First-principles data

bare noncrystalline HfO2, reaction [C4H9S]* + Ru(tmm)(CO)3 → [C4H9S]Ru(tmm)(CO)2* + CO (Ru(tmm)(CO)3 = tricarbonyl(trimethylenemethane)ruthenium) at a full inhibitor layer of butanethiol (bound by BuSH → C4H9S* + H*; 0.8 per nm²), 1.19 nm² supercell
functional: ωB97M-V//r2SCAN+rVV10
remark: not checked against measurements; one patch of a glass that a learned potential made
reaction energy before product desorption, relative to the separated reactants: -0.67 eV
ΔE_rxn (separated reactants → separated products): -0.40 eV

Si0.5Ge0.5(100)-(2×1), with one H on each dimer atom, reaction Ge-H* + Si3H8 → Ge-SiH2(SiH3)* + SiH4, 1.22 nm² cell
functional: optB88-vdW//r2SCAN+rVV10
remark: not checked against measurements; one random arrangement of the alloy
reaction energy before product desorption, relative to the separated reactants: -0.86 eV
ΔE_rxn (separated reactants → separated products): -0.64 eV
desorption energy of the gaseous by-product: 0.22 eV

TiN (100), bare, reaction [C11H19O2]* + Mo(CO)6 → [C11H19O2]Mo(CO)5* + CO at a full inhibitor layer of 2,2,6,6-tetramethyl-3,5-heptanedione (enol) (bound by Hthd → C11H19O2* + ½ H2; 1.7 per nm²), 1.78 nm² supercell
functional: r2SCAN+rVV10
remark: not checked against measurements
ΔE_rxn (separated reactants → separated products): 1.16 eV

amorphous MoO3, OH coverage 4.1 nm⁻² (native MoOx model), reaction [C2H5O]* + Ru(tmm)(CO)3 → [C2H5O]Ru(tmm)(CO)2* + CO (Ru(tmm)(CO)3 = tricarbonyl(trimethylenemethane)ruthenium) at a full inhibitor layer of ethanol (bound by EtOH + OH* → C2H5O* + H2O; 3.4 per nm²), 1.46 nm² supercell
functional: HSE06-D3(BJ)//r2SCAN+rVV10
remark: not checked against measurements; a structure isn't fully relaxed; one patch of a glass that a learned potential made
reaction energy before product desorption, relative to the separated reactants: 1.17 eV

β-Si3N4(0001) surface terminated with 6.0 Si-H and 6.0 NH groups per nm², reaction N-H* + RuCp2 → N-Ru(C5H5)* + CpH (RuCp2 = bis(cyclopentadienyl)ruthenium), 1.50 nm² supercell
functional: ωB97M-V//r2SCAN+rVV10
remark: not checked against measurements; other bonds change too; the gaseous product is hardly bound there
reaction energy before product desorption, relative to the separated reactants: 2.83 eV

bare cubic TaN(100), distorted, reaction Ru(dmbd)(CO)3 → Ru(dmbd)(CO)2* + CO* (Ru(dmbd)(CO)3 = tricarbonyl(2,3-dimethylbutadiene)ruthenium), 1.54 nm² cell
functional: optB88-vdW//r2SCAN+rVV10
remark: not checked against measurements; a structure isn't fully relaxed; its electronic state is in doubt; the ideal slab's distortion is peculiar to this cell
adsorbed-product state energy with respect to the isolated reactants (with annealing of the surface): -2.69 eV

wurtzite-phase ZnO(0001) hydroxylated to a coverage of 5.6 bridge-bonded OH per nm², reaction O-H* + Hf(NEtMe)4 → O-Hf(NEtMe)3* + HNEtMe (Hf(NEtMe)4 = tetrakis(ethylmethylamido)hafnium), 1.08 nm² supercell
functional: r2SCAN+rVV10
remark: not checked against measurements; other bonds change too; the polar slab has an unscreened field
reaction energy before product desorption, relative to the separated reactants: -3.44 eV
ΔE_rxn (separated reactants → separated products): -2.88 eV
desorption energy of the gaseous by-product: 0.55 eV

amorphous WO3 with 4.1 OH per nm² (a model of tungsten's native oxide), reaction O-H* + Mo(NMe2)4 → O-Mo(NMe2)3* + HNMe2 (Mo(NMe2)4 = tetrakis(dimethylamido)molybdenum), 1.46 nm² cell
functional: HSE06-D3(BJ)//r2SCAN+rVV10
remark: not checked against measurements; its electronic state is in doubt; one patch of a glass that a learned potential made
reaction energy before product desorption, relative to the separated reactants: -2.34 eV
ΔE_rxn (separated reactants → separated products): -1.49 eV
ΔE, separated reactants → separated products, annealed surface: -1.56 eV
desorption energy of the gaseous by-product: 0.85 eV

bare C54-TiSi2(001), reaction C2H5O* → C2H5* + O* at a full inhibitor layer of ethanol (bound by EtOH → C2H5O* + H*; 5.1 per nm²), 1.57 nm² cell
functional: rev-vdW-DF2//r2SCAN+rVV10
remark: r2SCAN+rVV10 missed its lab check on layers' densities and losses; other bonds change too; the products may lie far above their lowest places; the slab has a lower form
reaction energy with products adsorbed: 0.22 eV

a-Al2O3 (7.2 OH/nm²), reaction [C6H5FN]* + MoCl5 → Cl* + [C6H5FN]MoCl4 at a full inhibitor layer of FC6H4NH2 (bound by FC6H4NH2 + OH* → C6H5NF* + H2O; 3.6 per nm²), 1.11 nm² supercell
functional: HSE06-D3(BJ)//r2SCAN+rVV10
remark: not checked against measurements; one patch of a glass that a learned potential made; the slab has a lower form
ΔE_rxn (separated reactants → separated products): -0.06 eV

Co (0001), bare, reaction CoCp(CO)2 → Co(C5H5)(CO)* + CO* (CoCp(CO)2 = dicarbonyl(cyclopentadienyl)cobalt) at a full inhibitor layer of acetylacetone (enol) (bound by Hacac → C5H7O2* + ½ H2; 2.7 per nm²), less one molecule per cell,, 1.47 nm² supercell
functional: rev-vdW-DF2//r2SCAN+rVV10
remark: not checked against measurements; a structure isn't fully relaxed
reaction energy before product desorption, relative to the separated reactants: -1.75 eV

Ru(0001) with a (2×2) overlayer of 0.25 ML O in hcp hollow sites, reaction Ru(EtCp)2 → C14H17Ru* + H* (by C-H scission, on the surface's metal atoms; Ru(EtCp)2 = bis(ethylcyclopentadienyl)ruthenium) at a full inhibitor layer of butanethiol (bound by BuSH → C4H9S* + ½ H2; 5.7 per nm²), less one molecule per cell,, 1.76 nm² supercell
functional: optB88-vdW//r2SCAN+rVV10
remark: not checked against measurements; the reference layer relaxed to a lower form
reaction energy before product desorption, relative to the separated reactants: 1.10 eV

bare Mo(110), reaction C5H4N* + H2 → pyridine + H* at a full inhibitor layer of pyridine (bound by pyridine → C5H4N* + ½ H2; 4.6 per nm²), 1.54 nm² cell
functional: optB88-vdW//r2SCAN+rVV10
remark: r2SCAN+rVV10 missed its lab check on layers' densities and losses
reaction energy before product desorption, relative to the separated reactants: 0.43 eV
ΔE_rxn (separated reactants → separated products): 0.85 eV
desorption energy of the gaseous by-product: 0.42 eV

Rh (111), bare, reaction MoOCl4 → MoCl4* + O*, 0.99 nm² supercell
functional: RPBE//r2SCAN+rVV10
remark: not checked against measurements; its electronic state is in doubt; r2SCAN+rVV10's magnetism here may be an artefact
adsorbed-product state energy with respect to the isolated reactants (with annealing of the surface): -0.71 eV

W (110), bare, reaction C6H5* + H2 → C6H6 + H* at a full inhibitor layer of C6H6 (bound by C6H6 → C6H5* + ½ H2; 2.7 per nm²), 1.48 nm² supercell
functional: r2SCAN+rVV10
remark: this method missed its lab check on layers' densities and losses
reaction energy before product desorption, relative to the separated reactants: -1.15 eV
ΔE_rxn (separated reactants → separated products): 1.33 eV
desorption energy of the gaseous by-product: 2.49 eV

wurtzite CoO(0001) with 5.7 bridging OH per nm² (a model of cobalt's native oxide), reaction RuCpEt(CO)2 → Ru(C5H5)Et(CO)* + CO (RuCpEt(CO)2 = dicarbonyl(cyclopentadienyl)(ethyl)ruthenium), 1.40 nm² cell
functional: rev-vdW-DF2//r2SCAN+rVV10
remark: not checked against measurements; other bonds change too; this method nearly closes the oxide's gap
ΔE_rxn (separated reactants → separated products): 1.05 eV
desorption energy of the gaseous by-product: 0.70 eV

Si(100)-(2×1), with one H on each dimer atom, reaction MoO2(acac)2 → MoO2(acac)* + acac* (opening one of the surface's Si-Si bonds; MoO2(acac)2 = bis(acetylacetonato)dioxomolybdenum), 2.36 nm² cell
functional: optB88-vdW//r2SCAN+rVV10
remark: not checked against measurements
reaction energy before product desorption, relative to the separated reactants: -0.45 eV

amorphous-like RuO2 layer on Ru(0001) with 3.8 surface OH per nm² (modelling Ru's native oxide), reaction Ru(EtCp)2 → C14H17Ru* + H* (by C-H scission; Ru(EtCp)2 = bis(ethylcyclopentadienyl)ruthenium), 1.57 nm² supercell
functional: optB88-vdW//r2SCAN+rVV10
remark: not checked against measurements; its electronic state is in doubt; one patch of a glass that a learned potential made
reaction energy before product desorption, relative to the separated reactants: -1.94 eV

GaN(0001) with 75% of the surface Ga atoms bearing OH and 25% bearing H2O, reaction Ru(tmm)(CO)3 → Ru(tmm)(CO)2* + CO (Ru(tmm)(CO)3 = tricarbonyl(trimethylenemethane)ruthenium), 1.05 nm² supercell
functional: optB88-vdW//r2SCAN+rVV10
remark: not checked against measurements; the polar slab has an unscreened field; the slab has a lower form
reaction energy before product desorption, relative to the separated reactants: 0.65 eV
ΔE_rxn (separated reactants → separated products): 0.85 eV
desorption energy of the gaseous by-product: 0.20 eV

hydroxylated m-ZrO2(-111) surface (4.5 bridging OH/nm²), reaction O-H* + Ru(tmm)(CO)3 → O-Ru(CO)3(tmm·H)* (Ru(tmm)(CO)3 = tricarbonyl(trimethylenemethane)ruthenium) at a full inhibitor layer of ethanol (bound by EtOH + OH* → C2H5O* + H2O; 4.5 per nm²), less one molecule per cell,, 1.33 nm² supercell
functional: HSE06-D3(BJ)//r2SCAN+rVV10
remark: not checked against measurements; other bonds change too
reaction energy before product desorption, relative to the separated reactants: -1.19 eV

Cu2O(100) with 5.6 bridging OH per nm² (a model of copper's native oxide), carrying the product of Mo(C6H6)2 → C12H11Mo* + H* (by C-H scission), reaction Mo(C6H6)(C6H5)* + H2 → Mo(C6H5)(H2)* + C6H6 (with the co-reactant's H-H bond parted), 1.43 nm² supercell
functional: r2SCAN+rVV10
remark: not checked against measurements; the precursor's own reaction is doubtful
ΔE_rxn (separated reactants → separated products): 1.41 eV

AlN(0001), with NH2 on three in four of the top Al atoms and NH3 on the rest, carrying the product of Mo(cht)(CO)3 → Mo(cht)(CO)2* + CO, reaction Mo(cht)(CO)2* + H2 → Mo(cht)(CO)(H2)* + CO, 1.00 nm² cell
functional: rev-vdW-DF2//r2SCAN+rVV10
remark: not checked against measurements; the polar slab has an unscreened field
reaction energy before product desorption, relative to the separated reactants: 1.43 eV
ΔE_rxn (separated reactants → separated products): 1.61 eV
desorption energy of the gaseous by-product: 0.18 eV

Cu (110), bare, reaction [C4H9S]* + MoO2Cl2 → Cl* + [C4H9S]MoO2Cl at a full inhibitor layer of butanethiol (bound by BuSH → C4H9S* + ½ H2; 5.6 per nm²), 1.08 nm² supercell
functional: optB88-vdW//r2SCAN+rVV10
remark: not checked against measurements
reaction energy before product desorption, relative to the separated reactants: -0.31 eV
ΔE_rxn (separated reactants → separated products): 0.86 eV

amorphous SiO2 with 4.1 OH per nm², reaction O-H* + Mo(MeCp)(CO)2(NO) → O-Mo(CO)2(NO)* + MeCpH (Mo(MeCp)(CO)2(NO) = dicarbonyl(methylcyclopentadienyl)(nitrosyl)molybdenum) at a full inhibitor layer of bis(dimethylamino)dimethylsilane (bound by SiMe2(NMe2)2 + H* → SiC4H12N* + C2H7N; 2.1 per nm²), 1.45 nm² cell
functional: r2SCAN+rVV10
remark: not checked against measurements; one patch of a glass that a learned potential made; the slab has a lower form
reaction energy before product desorption, relative to the separated reactants: 0.03 eV
ΔE_rxn (separated reactants → separated products): 0.70 eV